First-principles data

r²SCAN+SOC predicts that CsRbThPbS₄ (space group P2/m) has a hole effective mass (harmonic mean over directions) of 0.665 mₑ and a formation energy referenced to the P2/m phases of Rb₂ThPbS₄ and Cs₂ThPbS₄ of -5.418 meV per atom.